Computed values

Q: What does r²SCAN give for an O atom (bonded to 2 In, 1 Ga and 1 Zn; to 1 In, 1 Ga and 1 Zn without the defect; 2.45 Å from the defect) at an O vacancy holding one H (charge -1; as H on metal; the missing O was bonded to 2 In and 1 Ga; nearest metals Ga at 1.6 Å, In at 1.6 Å, In at 2.8 Å, Ga at 3.2 Å and Zn at 3.5 Å) in amorphous phase of In-Ga-Zn-O with 2:1:2 cation stoichiometry (remark: not checked against measurements; a learned potential made the glass; it may ionize in a larger cell; metals trap two of the electrons, and in HSE06 such forms are almost never as stable as charge +1; without the cell's charged background, about 0.2 eV higher per unit of positive charge; with the core hole its sign may differ)?
A: The initial-state O 1s core-level shift (CLS) from the mean O binding energy in the defect-free film is 0.10 eV and the O 1s binding energy shift without final-state effects, relative to the same atom in the absence of the defect is 0.29 eV.

Task: estimate the r2SCAN+rVV10 result for Na and Ga co-doped wurtzite ZnO (8.33% and 8.33% of cation sites, respectively) (unstressed, one Zn<sub>40</sub>Na<sub>4</sub>Ga<sub>4</sub>O<sub>48</sub> SQS, +P to −P along the lowest unconstrained path located, 48 f.u. switched).
Answer: volume per cation site at the transition state 24.18 Å^3, c/a (TS) 1.583 and calculated energy band gap (at the transition state) 1.05 eV

Q: What does HSE06 on r2SCAN geometries give for an H atom (neighbours Ga at 1.55 Å (which has 3 O); nearest O at 2.48 and 2.62 Å) at an O vacancy holding two H (charge 0; as two H on metals; the missing O was bonded to 2 Ga and 1 Zn; nearest metals Ga at 1.7 Å, Ga at 1.9 Å, Zn at 2.0 Å, Zn at 3.0 Å and Ga at 3.1 Å) in a-GaZnO (Ga:Zn = 2:1) (remark: such values missed their lab check, which had only other elements; a learned potential made the glass)?
A: The ²H QCC (C_Q) is 0.076 MHz and the EFG tensor asymmetry is 0.19.

Task: estimate the r2SCAN+rVV10 result for the etch step CH3F(g) → CH3 (on 1 As) + F (on 1 Ga) (CH3F breaking its C-F bond) on bare In0.5Ga0.5As(110) (1.46 nm² cell) (remark: the alloy is an ordered stand-in; charges from the smooth valence density).
Answer: transition-state Bader charge summed over all atoms of the incoming gas -0.26 e and Σq_Bader (gas-derived atoms, products adsorbed) -0.90 e

Task: estimate the r2SCAN+rVV10 result for the etch step (*Si)2(*SiF)Si• + SF4(g) → (*Si)2(*SiF)SiF + SF3(g) (the dangling bond taking F from SF4) on Si(100)-(2×1), with one F on each dimer atom (1.18 nm² cell) (remark: a structure isn't fully relaxed).
Answer: zero-point vibrational energy (ZPVE) correction to the reaction energy, with reactants and products at infinite separation -0.04 eV

Task: estimate the r2SCAN ΔSCF on r2SCAN+rVV10 geometries result for a Zr atom (in C2H6NZr; bonded to N, and to 4 O of the surface) of the adsorbed product of the step O-H* + (O)2Zr(NMe2)2* → (O)3Zr(NMe2)* + HNMe2 (earlier: Zr(NMe2)4 binds at O-H and loses NMe2 as HNMe2, then the grafted group loses NMe2 as HNMe2 to another O-H) on amorphous SiO<sub>2</sub> bearing 4.1 OH groups per square nanometer (adsorption density 0.69 nm⁻²) (remark: not checked against measurements; one small patch, and a learned potential made the glass; the surface is metastable, as it has a lower form; the product may have lower forms; less sure for a transition metal in a compound).
Answer: core-level Zr 3d5/2 binding-energy shift relative to Zr bonded to 4 N in gaseous Zr(NMe2)4 2.52 eV, initial-state part of the Zr 3d5/2 shift (relative to Zr bonded to 4 N in gaseous Zr(NMe2)4) 2.65 eV and final-state (screening) part of the Zr 3d5/2 shift (relative to Zr bonded to 4 N in gaseous Zr(NMe2)4) -0.13 eV

Q: What does transition-state theory on RPBE//r2SCAN+rVV10 give for the reaction O-H* + SnCl2 → O-SnCl* + HCl (first ligand exchange) on hydroxylated rutile SnO<sub>2</sub>(110) with terminal OH at 4.7 nm⁻² and bridging OH at 4.7 nm⁻² (1.29 nm² slab cell) (remark: r2SCAN+rVV10 missed its lab check on barriers; a lower path may exist; sensitive to the slab's thickness)?
A: The base-10 logarithm of the per-site rate (s⁻¹, per free site) of barrier crossing from the gas at 1 Torr and 300 °C is -4.4 and the base-10 logarithm of the per-site rate (s⁻¹, per free site) of barrier crossing from the gas at 1 Torr and 400 °C is -3.6.

Task: estimate the RPBE//rev-vdW-DF2 result for the reaction Co(tmeda)Cl2(g) + H2O2(g) → Co(s) + tmeda(g) + O2(g) + 2 HCl(g) (tmeda: tetramethylethylenediamine) (remark: this method missed its lab check, putting depositions too far uphill).
Answer: ZPE-uncorrected reaction energy (electronic energies only) 1.72 eV, Δ<sub>r</sub>G at 200 °C, p<sub>i</sub> = 1 bar for every gas 0.14 eV, Δ<sub>r</sub>G at 300 °C, p<sub>i</sub> = 1 bar for every gas -0.12 eV and Δ<sub>r</sub>G at 400 °C, p<sub>i</sub> = 1 bar for every gas -0.38 eV

Task: estimate the PBEsol result for perovskite CaTiO3 with 1 In for Ti and 1 Nb for Ti in 8 formula units (lowest arrangement found, stress-free, space group P1) (remark: not checked against measurements).
Answer: lowest non-acoustic phonon frequency at the gamma point (40-atom cell, LO-TO splitting omitted) 68 cm-1 and highest Γ-point optical phonon frequency (40-atom cell, without LO-TO splitting) 805 cm-1

Task: estimate the RPBE result for S substituting for Si at the coincidence interface of Si-terminated NiSi2(111) with N-terminated TiN(111) (one solute atom per 0.88 nm², matched at 7:12 surface cells, rotated by 10.9°, TiN strained by -2.8% and -2.8%) (remark: the same calculation in r2SCAN missed its lab check; an idealized interface, with no sites tried inside the TiN; the fracture surfaces are metastable; the conductor would break within itself first).
Answer: Δ(2γ_int) per solute atom in the Rice-Wang model, solute on the NiSi<sub>2</sub> fracture surface (negative = embrittling) -1.86 eV

Q: What does r2SCAN on r2SCAN+rVV10 geometries give for intact adsorbed ZnEt2 on TaN(100) (cubic, clean, distorted) (adsorption density 0.65 nm⁻²) (remark: the thin slab distorts; the surface is metastable, as it has a lower form)?
A: The work function of the adsorbate-covered surface is 2.99 eV.

Task: estimate the ωB97M(2) with measured sublimation enthalpies result for the reaction Cu(P(CH3)3)Cp(g) + 1/2 O2(g) + NH3(g) → Cu(s) + CpH(g) + P(CH3)3(g) + 1/2 N2(g) + H2O(g) (remark: the same calculation in ωB97M-V missed its lab check).
Answer: enthalpy of reaction at 298 K -1.66 eV

Task: estimate the ωB97M-V with measured sublimation enthalpies result for the reaction Ru(EtCp)(dmpd)(g) + 10 O3(g) → Ru(s) + 14 CO2(g) + 8 H2(g) + 2 H2O(g) (dmpd: 2,4-dimethylpentadienyl) (remark: this method missed its lab check).
Answer: enthalpy of reaction at 298 K -81.03 eV

Task: estimate the DD-PBE0 on r2SCAN+rVV10 geometries result for perovskite BaTiO<sub>3</sub>:Na,Ta (4 Na_Ba + 4 Ta_Ti per 8 f.u.) (one quasi-random supercell, relaxed to zero stress, SG Cc) (remark: not checked against measurements).
Answer: calculated energy band gap 3.63 eV

Q: What does r²SCAN give for a Zn atom (bonded to 4 O; 2.91 Å from the defect) at an O vacancy holding two H (charge +2; as one H on metal and a hydroxyl; the missing O was bonded to 3 In and 1 Zn; nearest metals Zn at 1.7 Å, In at 2.0 Å, In at 2.6 Å, In at 3.0 Å and In at 3.6 Å) in a-InZnO (In:Zn = 1:3) (remark: not checked against measurements; a learned potential made the glass; without the cell's charged background, about 0.2 eV higher per unit of positive charge; with the core hole its sign may differ)?
A: The initial-state Zn 1s core-level shift (CLS) from the mean Zn binding energy in the defect-free film is -0.18 eV and the Zn 1s binding energy shift without final-state effects, relative to the same atom in the absence of the defect is 0.09 eV.

Task: estimate the PBEsol + non-self-consistent spin-orbit coupling on rescaled r2SCAN geometries result for a free-standing 5.05 nm thick (110) film of rhodium aluminide (RhAl) (Pm-3m, cubic) (24-atomic-layer film with current flowing along [001] at 300 K) (remark: not checked against measurements).
Answer: Sharvin conductance per unit width with E<sub>F</sub> shifted by -0.2 eV 27.1 G₀/nm, Sharvin conductance per unit width with E<sub>F</sub> shifted by -0.1 eV 29.1 G₀/nm, Sharvin conductance per unit width with E<sub>F</sub> shifted by +0.1 eV 33.9 G₀/nm and Sharvin conductance per unit width with E<sub>F</sub> shifted by +0.2 eV 39.7 G₀/nm